In2NP (space group P3m1), neutral N monovacancy, 36-atom cell | PBEsol | mean outward relaxation of the nearest neighbours around the defect 0.001 Å | greatest distance moved by any host atom 0.694 Å
IrSbTe (space group Pca2_1), (100) surface, 12.8 Å film | PBEsol | ionization energy 4.85 eV
WNbSe4 (space group P-6m2), under -2.4% of biaxial strain in the (0001) plane | PBE | DOS within ~0.4 eV of E_F 0.418 states/eV per atom
Ge3C (space group P3m1) | LDA | DOS within ~0.4 eV of E_F 0.154 states/eV per atom